First-principles data

According to PBEsol, CaCu2O3 [Pmmn] (+0.5% biaxial strain in the (001) plane) has a density of states within about 0.4 eV of the Fermi level of 0.284 states/eV per atom, an energy relative to the unstrained cell of 0.368 meV/atom and a mean in-plane stress, positive in tension of 0.899 GPa.
At the PBEsol level, TiMo15 [Pm-3m, no. 221] shows a volume of 15 Å³/atom.
At the PET-OMat-S (machine-learned potential) level, PdAuSb4 [P4/mmm] shows a shear modulus (Hill average) of 11.13 GPa, a Young's modulus (Hill average) of 31.83 GPa, an elastic constant C11 of 92.01 GPa, an elastic constant C12 of 71.88 GPa, an elastic constant C13 of 61.50 GPa and an elastic constant C33 of 102.0 GPa.
According to SevenNet-l3i5 (machine-learned potential), Ca2PbO4 [I4/mmm, no. 139] (remark: without LO-TO splitting) has a highest zone-center phonon frequency of 588 cm-1.
According to BLYP, Cs2RbLaF6 [Fm-3m, no. 225] has a mean electron effective mass of 0.50 m_e.
At the HSE06 level, Y2Fe2In [Cmmm, no. 65] ((010)-plane biaxial strain: +1.6%) shows a theoretical band gap of 0.0 eV.
According to r2SCAN, MoZrTi2O8 [P422] (at 3 GPa) has a largest spin moment on one atom of 1.655 μB.
At the r2SCAN level, Co4Ni5In [P4/mmm, no. 123] shows a lowest optical phonon at the zone centre (negative if imaginary) of 66.59 cm⁻¹.
According to r2SCAN, Ni3AgCu2Al2 [Pmmm, no. 47] has a density of states within about 0.2 eV of the Fermi level of 0.341 states/eV per atom, a shear modulus (Hill average) of 72.20 GPa, a Young's modulus (Hill average) of 189.4 GPa, a Poisson's ratio (Hill average) of 0.312, a longitudinal speed of sound in a polycrystal of 5.765 km/s and a transverse speed of sound in a polycrystal of 3.014 km/s.
According to HSE06, BaV3O8 [C2/m] (on the lattice of CaV3O8) has a net magnetic moment of 0.1 μB/atom.
At the r2SCAN+D3(BJ) level, HfSnS2Te2 [P-3m1, no. 164] shows a lattice constant a of 3.798 Å, a lattice constant c of 12.64 Å, a density of 6.481 g/cm³, a mean distance to the nearest neighbour of 2.731 Å, a shortest distance from Te to its first shell of neighbours of 2.849 Å and a longest distance from Te to its first shell of neighbours of 2.849 Å.
At the r2SCAN level, Ba2Pt2Au2BiAsP2 [P4mm, no. 99] shows a density of 10.44 g/cm³, a mean distance to the nearest neighbour of 2.755 Å, a lattice constant a of 4.568 Å, a lattice constant c of 10.71 Å and a mean distance from the P site to its 4 nearest neighbours of 2.463 Å.
At the r2SCAN level, Y4AsP2Sb [Imma, no. 74] (Imma ordered phase, 46% dissimilar pairs) shows an energy relative to the Cmmm order of -21.01 meV/atom.
According to HISS, Gd3SbO3 [C2/m] (at 20 GPa) (remark: not the ground state) has a largest spin moment on one atom of 6.892 μB.
According to PBEsol, TaPtCu2 [Pmmn, no. 59] has a formation energy of -0.3 eV/atom.
According to SCAN, InSeBr [P63mc, no. 186] (remark: doubtful: it includes the strain energy of another functional's geometry) has a formation energy of -0.8 eV/atom.
According to vdW-DF3-opt1, wurtsalt ZnZrN2 [P3m1, no. 156] has a mean electron effective mass of 1.54 m_e.
At the r2SCAN level, Mo2CAs [Pmm2, no. 25] shows a density of 8.707 g/cm³, a mean distance to the nearest neighbour of 2.334 Å, a lattice constant a of 3.006 Å, a lattice constant b of 3.113 Å, a lattice constant c of 17.05 Å and a mean distance from the C site to its 6 nearest neighbours of 2.273 Å.
At the HSE12s level, C26H12Cl4GaSe14 [P21/m] shows a theoretical band gap of 0.0 eV.
According to HISS, Cu4AlInS6 [Cm] (+1% uniaxial strain along [001]) has a density of states within about 0.4 eV of the Fermi level of 0.375 states/eV per atom, an energy relative to the unstrained cell of 0.425 meV/atom and a uniaxial stress, positive in tension of 0.780 GPa.
According to PBEsol, Pb2SnS3 [Immm, no. 71] (starting from the Immm structure) has a shear modulus (Hill average) of 33.09 GPa, a Young's modulus (Hill average) of 83.94 GPa, a Poisson's ratio (Hill average) of 0.269, a longitudinal speed of sound in a polycrystal of 3.873 km/s, a transverse speed of sound in a polycrystal of 2.179 km/s and an elastic Debye temperature of 246.9 K.
According to MACE-MPA-0 (machine-learned potential), TaFe4Au [F-43m] (remark: without LO-TO splitting) has a highest zone-center phonon frequency of 227 cm-1.
According to r2SCAN, AuCd5Ga4 [R-3m, no. 166] (fixed AuZn5Ga4 cell) has a theoretical band gap of 0.0 eV.
At the PBEsol level, B6Sb [R-3m, no. 166] (fixed B6As cell) shows a lowest optical phonon at the zone centre (negative if imaginary) of 145.1 cm⁻¹, a mean electronic relative permittivity of 8.229, a long-wavelength refractive index (mean over directions) of 2.869 and a birefringence (extraordinary less ordinary index) of 0.135.